DFT results

Within r2SCAN+rVV10, AgAu₇ intermetallic (Fm3̄m, no. 225) is found to have a heat of formation of 0.0 eV/atom.

Nickel on the yttrium site in scheelite-type VYO₄ (I4₁/a, no. 88) was studied in the study of a defect (r2SCAN, against HSE06's band edges), where its defect formation energy at mid-gap under the most favorable growth conditions equals 1.82 eV.

BaCu4Al8 (I4/mmm) was studied in r2SCAN+rVV10, where its heat of formation equals -0.2 eV/atom.

Mg₈In intermetallic (I4/mmm, no. 139) was studied in r2SCAN, where its heat of formation equals 0.0 eV/atom.

Cu2ZnSnTe3Se (Cm) was studied in r2SCAN, where its V/N equals 27 A^3/atom.

orthorhombic VCeO₃ was studied in r2SCAN, where its heat of formation equals -3.2 eV/atom.

Within r2SCAN+rVV10, Ga₃₁NbSb₈As₂₄ (R3m, no. 160) is found to have a magnetic moment of 0.0 μ_B/atom.

The (201) surface plane of HfBeBi intermetallic (P4/nmm, no. 129) was studied in r2SCAN+rVV10, where its work function equals 4.2 eV.

Within r2SCAN+rVV10, WCa₃₅N₁₂Te₁₈ (P1, no. 1) is found to have a V/N of 25 A^3/atom.

PtBi₃Ge₆O₁₈ (P1, no. 1) was studied in r2SCAN (remark: the magnetic order is undecided), where its magnetic moment equals 0.0 μ_B/atom.

Fe₆AlSn intermetallic (P4/mmm, no. 123) was studied in r2SCAN, where its lowest energy change on exchanging the positions of two dissimilar atoms equals 0.01 eV.

Within r2SCAN+rVV10, the (012) surface plane of C₄S₆ (P2₁/c, no. 14) is found to have an E_surf of 0.2 J/m2.